| Crystal | Symmetry | System | Theory | Result |
|---|---|---|---|---|
| CeScO₃ (cerium scandium oxide) | Pnma | - | r2SCAN+U | volumetric mass density 5.89 g/cm3; decomposition energy ΔEd (compound minus competing phases) -34 meV/atom |
| Sr₅Mn₅O₁₃ (strontium manganese oxide) | P4/m | double counting: following, kelvin: 600 | PBEsol+DMFT at 600 K | magnetic-ion contribution to the states at the poorer edge of that gap 60 % |
| Ca₂C (calcium carbide) | Fm3̄m | - | r2SCAN | volumetric mass density 2.50 g/cm3; cohesion energy 3.70 eV/atom |
| LiOsO₃ (lithium osmium oxide) | R3̄c | - | r2SCAN | volumetric mass density 8.25 g/cm3; decomposition energy ΔEd (compound minus competing phases) 7 meV/atom; cohesion energy 5.15 eV/atom |